First-principles data

[r²SCAN] ZrSi2Ge (space group I4/mmm): volume = 16.7 Å³ per atom